clean 2×1-reconstructed Si(001) surface, band of the rock of AsH2 bonded to Si (one mode per cell) at the reacting site after the step AsH3(g) → AsH2* + H* (at the two atoms of one dimer (bare Si and bare Ge)), 2.4 nm² cell by rev-vdW-DF2 (remark: the product may have lower forms) → harmonic wavenumber 610 cm-1